First-principles data

compound; symmetry; lab value; method; bulk modulus [GPa]
diamond-cubic Ge; Fd-3m; bulk modulus 77 GPa (experimental reference value); SevenNet-l3i5 (machine-learned potential); 60
orthorhombic ordered W0.25Mo0.75S2; Cmcm; -; PET-OMat-S+D3(BJ) (machine-learned potential); 61
HfWO5; Pm; -; PET-OMat-S (machine-learned potential); 121
monoclinic NbMo3N4; C2/m; -; PBE; 338
Hf3W3Si2C4; P3m1; -; SevenNet-l3i5 (machine-learned potential); 216
cubic Hf3NbN4; Pm-3m; -; PBE; 279
Ta; Im-3m; bulk modulus 196.3 GPa; LDA; 223
orthorhombic KTlTe; Pnma; -; PET-MAD-S 1.6 (machine-learned potential); 9